- tetragonal rubidium chloride (RbCl2) in No. 139, (100) slab, film thickness 4.5 Å: DFT (PBEsol) electron affinity (EA) 3.8 eV
- monoclinic silver nickelate (AgNiO2) in No. 12, (100) slab, film thickness 5.2 Å: hybrid DFT (HSE06) (remark: doubtful: this k-mesh is coarse for a metal) electron affinity (EA) 4.6 eV
- orthorhombic Zr2TiGeO8 (100) in No. 44, film thickness 9.9 Å: HISS electron affinity (EA) 4.6 eV
- trigonal MnPbTeO6 (11-20) in No. 149, film thickness 10.2 Å: HISS (remark: not the ground state) electron affinity (EA) 5.0 eV
- hexagonal yttrium copper silicide (YCuSi) in No. 194, (11-20) slab, film thickness 4.1 Å: DFT (LDA) electron affinity (EA) 3.9 eV
- potassium sodium antimonide (KNa2Sb), slab model of the (110) surface, ca. 8 Å thick, outermost sodium exchanged for lithium: DFT (r2SCAN) electron affinity (EA) 2.7 eV
- monoclinic magnesium silver indium sulfide (Mg2AgInS4) in No. 8, (010) slab, film thickness 6.1 Å: HSEsol electron affinity (EA) 4.0 eV
- Ga4Al2AsSb5 in C2, (100) surface, 12.8 Å film: r2SCAN+D3(BJ)-ATM electron affinity (EA) 4.2 eV